DFT results

| compound | space group | functional | remark | energy difference ΔE with respect to the P-31m phase [meV/atom] |
|---|---|---|---|---|
| AgCu8 | I4/mmm | EAM (force field) | - | -14.06 |
| tetragonal Cr₂N (chromium nitride) | No. 136 | DFT-LDA | doubtful: it includes the strain energy of another functional's geometry | 78.53 |